crystal & functional & remark & electronic contribution to the reaction energy [eV] & ΔG_rxn (200 °C, each gas at 1 bar) [eV] & ΔG_rxn (300 °C, each gas at 1 bar) [eV] & ΔG_rxn (400 °C, each gas at 1 bar) [eV] \\
\hline
the reaction RuOF4(g) + 1/2 CH3CH(CH3)OH(g) → Ru(s) + 3/2 CF2O(g) + 3/2 H2(g) + HF(g) & optB88-vdW//rev-vdW-DF2 & this method missed its lab check, putting depositions too far uphill & -1.40 & -3.26 & -3.58 & -3.90 \\
balanced reaction MoO2Br2(g) + 3 CH3CH(CH3)OH(g) ⟶ Mo(s) + 2 H2O(g) + 2 HBr(g) + 3 CH3C(CH3)O(g) & optB88-vdW//rev-vdW-DF2 & this method missed its lab check, putting depositions too far uphill & 3.05 & 0.41 & -0.06 & -0.53 \\